Computed values

1. amorphous InGaZnO_x (In/Ga/Zn molar ratio 2/1/2), In atom (with a share of the trapped electrons; neighbours O at 2.11, 2.18, 2.34 and 2.39 Å; nearest metal Ga at 2.70 Å; 2.01 Å from the defect) at an O vacancy (charge 0; the missing O was bonded to 3 In and 1 Ga; nearest metals Ga at 1.8 Å, In at 2.0 Å, In at 2.4 Å, In at 2.5 Å and Ga at 3.5 Å): HSE06 on r2SCAN geometries (remark: such values missed their lab check, which had only other elements; a learned potential made the glass) ¹¹⁵In nuclear quadrupole coupling constant (C_Q) -326 MHz, electric field gradient asymmetry parameter 0.21
2. contact between the (111) face of face-centered cubic copper and the (110) face of LiAl in the B32 structure, listed from the bottom up, matched at 10:2 surface cells, strained by up to 1.2%, each crystal's close-packed rows turned from the last one's by 6°: LAK + Landauer transport (remark: the same calculation in r2SCAN missed its lab check on sharp joins of pure metals; an idealized interface; sensitive to the cell, as the crystal has few channels) resistance-area product 14.3 fΩ m², average electron reflection coefficient, incident from the bottom Cu 95.0 %, R̄ for electrons incident from the upper LiAl 63.4 %, specific Landauer conductance (per unit area) 0.05555 ×10¹⁵ S/m²
3. Si (silicon), interstitial Mo, neutral: HSE06 hybrid DFT (remark: from a small supercell, whose images affect the defect strongly) isotropic on-site force constant of Mo 16.1 eV/Å²
4. Cu_2 adsorbed on the (2×1) O/W(110) surface with 0.50 ML O in triply coordinated sites, lowest flat-lying form: r2SCAN+rVV10 minimum intra-cluster Cu-Cu bond length 2.49 Å, d_min to surface W 2.48 Å, total Bader charge of the cluster -0.09 e, net Hirshfeld spin moment of the cluster 0.0 μ_B, E_adh (vs. isolated cluster at its as-adsorbed geometry, positive if bound) 4.79 eV
5. hydroxylated α-Al2O3(0001) (15.3 bridging OH/nm²), surface O atom (bonded to H and Al, and to Al of the adsorbate; donating 2 H bonds to O; 0.2 Å above the adsorbate-free surface's top heavy atom) beside intact adsorbed AlMeCl2, coverage 0.73 per nm²: HSE06 ΔSCF on r2SCAN+rVV10 geometries (remark: its lab check passed, but had no case like this) O 1s binding energy (referenced to the vacuum level of the adsorbate-free surface, calibrated to one measured line) 536.58 eV, XPS chemical shift of O 1s from the substrate component 2.42 eV
6. bare TiN(100) slab, reaction benzaldehyde → C7H6O* (in which its C bonds to the surface's N), 1.16 nm² cell, gas at 10 Pa: transition-state theory on r2SCAN+rVV10 (remark: this method missed its lab check on sticking probabilities; the product can fall back, so it assumes a further step that takes 1 s) log10 of the site-normalized net reaction rate in s⁻¹ at 150 °C, with competing channels neglected -11.1, log10 of the site-normalized net reaction rate in s⁻¹ at 250 °C, with competing channels neglected -9.0, log10 of the site-normalized net reaction rate in s⁻¹ at 350 °C, with competing channels neglected -7.6, log10 of the site-normalized net reaction rate in s⁻¹ at 450 °C, with competing channels neglected -6.6
7. amorphous SiO2 with 4.1 OH per nm², MoF6 adsorbed on a full inhibitor layer of (dimethylamino)trimethylsilane (bound by SiMe3(NMe2) + H* → SiC3H9* + C2H7N; 2.8 per nm²), less one molecule per cell,, 1.45 nm² cell: HSE06-D3(BJ)//r2SCAN+rVV10 (remark: not checked against measurements; one patch of a glass that a learned potential made; the slab has a lower form) molecular E_ads, negative for exothermic adsorption -0.45 eV
8. the aqueous cleavage of the Si-Si bond of Si(SiH3)2F-SiH3 (a cluster model of silicon) by HF2⁻, 3 further explicit waters, etchant at 1 mol/L, associative path: ωB97M-V/SMD//B3LYP-D4 (remark: this method missed its lab check) ΔE_elec of the reactant complex vs. separated reactants -48.6 kJ mol⁻¹, electronic energy of the intermediate (IM, adduct) relative to the separated-reactant asymptote -49.3 kJ mol⁻¹, electronic energy of the second transition state relative to the separated reactants (Si-F forms, Si-Si breaks and 2 H transfers) 13.6 kJ/mol, electronic energy of the product complex relative to the isolated reactants -160.2 kJ mol⁻¹
9. β-gallium oxide, Si–O defect pair (Si(Ga)–O(i)), charge 0, spin 1/2, on the Ga site with 4 O at a mean 1.84 Å, about C1 symmetry, nucleus: Ga with 6 O at 1.93 to 2.10 Å, 2.49 Å from the atom with the most spin: PBEsol on HSE06 geometries (remark: this charge is never the stable one) ⁶⁹Ga nuclear quadrupole coupling eQV_zz/h 20.4 MHz, Voronoi atomic spin population ρ -0.004 electrons
10. AlF adspecies on the Al termination of Al3Ti(110): detailed balance with unit sticking on RPBE//rev-vdW-DF2 (remark: the same calculation in rev-vdW-DF2 missed its lab check on binding energies) log10 of the rate constant for desorption in s⁻¹ at 200 °C -1.4, log10 of the rate constant for desorption in s⁻¹ at 300 °C 1.5, log10 of the rate constant for desorption in s⁻¹ at 400 °C 3.5
11. a free-standing (10-10) film of 6 cation layers cut from wurtzite (P63mc) ZnO, 2×1 cell, with 2 × (O replaced by 2 F) on each face per 34 Å² cell: r2SCAN+rVV10 (remark: not checked against measurements) surface energy γ (mean of both faces, relative to the crystal and free HF and H2O at 0 K) -0.15 J/m^2, energy relative to the bulk wurtzite (P63mc) phase and free HF and H2O at 0 K -26.9 meV per cation, reaction energy ΔE_r of the pristine film with HF, releasing H2O, per O replaced by 2 F (negative if favourable) -1.517 eV, magnitude of the vacuum-level step across the film 0.00 eV, ΔIP vs. bare film (bulk VBM reference, mean of both surfaces) 1.69 eV
12. amorphous In-Zn oxide (In:Zn = 5:1), hydroxyl's O at interstitial H (charge -1; with two electrons trapped on metals): HSE06 on r2SCAN geometries (remark: such values missed their lab check; a learned potential made the glass; most sites may ionize in a larger cell; most sites include a lasting rearrangement of the glass; most sites are probably less stable than at charge +1) mean magnitude of the ¹⁷O quadrupolar coupling constant C_Q over 8 sites 4.49 MHz, smallest absolute ¹⁷O NQCC (C_Q) of 8 oxygen sites 1.98 MHz, maximum magnitude of the ¹⁷O quadrupolar coupling constant C_Q over 8 sites 6.68 MHz, standard deviation (1σ) of the magnitude of the ¹⁷O quadrupolar coupling constant C_Q over 8 sites 1.46 MHz
13. gaseous ZrCp, name: (cyclopentadienyl)zirconium: binary-encounter-Bethe (BEB) theory on Hartree-Fock orbitals with an ωB97M-V threshold (remark: not checked against measurements; Hartree-Fock's electronic state may differ from DFT's; a ground state's spin is unsure) total electron-impact ionization cross section at 50 eV 17.4 Å², total electron-impact ionization cross section at 70 eV 17.5 Å², total electron-impact ionization cross section at 100 eV 16.5 Å², total electron-impact ionization cross section at 200 eV 12.6 Å², total electron-impact ionization cross section at 500 eV 7.26 Å², total electron-impact ionization cross section at 1000 eV 4.37 Å²
14. Σ15 (5-12)[11-2] symmetric tilt grain boundary in fcc Al: GGA-PBEsol (remark: not checked against measurements) work of separation, W_sep 1.80 J/m^2
15. polar orthorhombic (Pca2_1) Hf0.5Zr0.5O2, La on 12.5% of cation sites, Ge on 6.25% of cation sites, compensating O vacancies on 3.12% of O sites, stress-free, one quasi-random Hf13Zr13La4Ge2O62 cell: r2SCAN+rVV10 average clamped static dielectric constant 24.9, ε_a at fixed strain (static, long axis) 22.5, ε_22(0), electronic plus ionic, at fixed strain 25.8, ε_c at fixed strain (static, polar axis) 26.3
16. S GB diffusion in fcc Cu (along the Σ3(111)[1-10] STGB): r2SCAN meta-GGA (remark: this method missed its lab check) S_Cu–V_Cu pair migration barrier along [1-10] 0.75 eV, S_Cu–V_Cu pair migration barrier along [11-2] 0.75 eV, E_m(S_i) along [1-10], interstitial or interstitialcy 0.43 eV, E_m(S_i) along [11-2], interstitial or interstitialcy 0.43 eV
17. low-density a-InGaZnO4 model with ρ = 5.24 g·cm⁻³, O atom (bonded to 2 In, 1 Ga and 1 Zn; 3.50 Å from the defect) at interstitial H (charge -1; as a hydroxyl; nearest metals Zn at 2.6 Å, In at 2.7 Å, In at 2.7 Å, Ga at 3.0 Å and Ga at 3.3 Å): HSE06 on r2SCAN geometries (remark: such values missed their lab check; a learned potential made the glass; metals trap two of the electrons, and in HSE06 such forms are almost never as stable as charge +1; includes a lasting rearrangement of the glass) NQCC C_Q for ¹⁷O 3.29 MHz
18. gas-phase reaction WO2 → WO + O: PBE0-D3(BJ) (remark: not checked against measurements; spin-orbit coupling is treated only roughly; a ground state's spin is unsure) Δ_rH(298 K) 651.3 kJ mol⁻¹, entropy change on reaction at a temperature of 298 K and a pressure of 1 bar 123 J/(mol K)
19. homogeneous gas reaction in which Ta(CH3)3Cl2 and AlH3 swap ligands to yield TaH(CH3)2Cl2 and AlH2(CH3): transition-state theory with Eckart tunneling on r2SCAN-D4//ωB97X-D3(BJ) (remark: not checked against measurements; one step's saddle wasn't found in DFT; overstated, as the saddle lies below the reactants) log10(k_∞/cm³ molecule⁻¹ s⁻¹) at 100 °C -9.4, log10(k_∞/cm³ molecule⁻¹ s⁻¹) at 200 °C -9.4, log10(k_∞/cm³ molecule⁻¹ s⁻¹) at 300 °C -9.7, log10(k_∞/cm³ molecule⁻¹ s⁻¹) at 400 °C -10.0
20. gas-phase ion-pair formation e⁻ + Ta(NtBu)F → TaF⁻ + NtBu⁺ (rearranged) + e⁻: PBE0-D3(BJ)//ωB97X-D3(BJ) (remark: not checked against measurements) thermodynamic threshold energy at 0 K 11.15 eV
21. gas-phase reaction WF6 + Si(OCH3)(OSiH3)3 → W(CH3O)F5 + SiF(OSiH3)3, second reactant: a molecular model of a methoxy group; surface modeled: silica: transition-state theory with Eckart tunneling on PBE0-D3(BJ)//ωB97X-D3(BJ) (remark: not checked against measurements; part of the path wasn't followed, so the barrier may be higher) log10(k_∞/cm³ molecule⁻¹ s⁻¹) at 100 °C -25.6, log10(k_∞/cm³ molecule⁻¹ s⁻¹) at 200 °C -23.7, log10(k_∞/cm³ molecule⁻¹ s⁻¹) at 300 °C -22.5, log10(k_∞/cm³ molecule⁻¹ s⁻¹) at 400 °C -21.6
22. amorphous InGaZnO_x (In/Ga/Zn molar ratio 4/2/3), O atom (bonded to 2 In and 1 Zn at 1.87 to 2.08 Å), defect-free, quenched sample 2: HSE06 on r2SCAN geometries (remark: such values missed their lab check; a learned potential made the glass) NQCC C_Q for ¹⁷O 5.01 MHz
23. a shorted capacitor of wurtzite Al0.67Sc0.33N (0001) on Pt(111) and under Ti-ended TiN(111), 8 cation planes thick, ordered alloy with zigzag chains of the rarer cation, fcc Pt and rock-salt TiN strained to fit the film, abrupt single-domain model, polarized away from the top interface, planes counted from the interface that the polarization points away from: r2SCAN+rVV10 (remark: not checked against measurements; the top electrode is strained by up to 5.6%) mean cation Bader charge q_Bader in cation plane 7 2.23 e, mean cation Bader charge q_Bader in cation plane 8 2.18 e
24. amorphous InGaZnO_x (In/Ga/Zn molar ratio 2/1/1), O atom (bonded to 3 In and 1 Zn; 3.13 Å from the defect) at an O vacancy (charge 0; the missing O was bonded to 2 In and 2 Zn; nearest metals Zn at 1.6 Å, In at 1.9 Å, In at 2.2 Å, Zn at 2.4 Å and In at 3.5 Å): LAK on r2SCAN geometries (remark: such values missed their lab check; a learned potential made the glass) NQCC C_Q for ¹⁷O 1.47 MHz